DFT results

## NaBaSF (P4/nmm, no. 129)
HSE results
calculated VBM–CBM gap: 4.36 eV

## ZrPbO$_{4}$ (I-4m2, no. 119)
PET-OMat-S+D3(BJ) (machine-learned potential) results
mean atomic volume: 15.5 Å³ per atom